{"compound": "IrCo2", "space_group": "P3m1", "system": "+1% uniaxial strain along [1-100], other dimensions held", "method": "PBE", "nearest-neighbor distance averaged over all atoms [Å]": 2.531, "smallest first-neighbour distance of cobalt [Å]": 2.464, "maximum distance from Co to its first-shell neighbors [Å]": 2.664}
{"compound": "sulphur", "space_group": "P3_121, no. 152", "system": "+2.25% (0001) biaxial strain, out-of-plane dimension fixed", "method": "GW (G0W0 from PBEsol)", "calculated minimum direct energy gap [eV]": 3.469}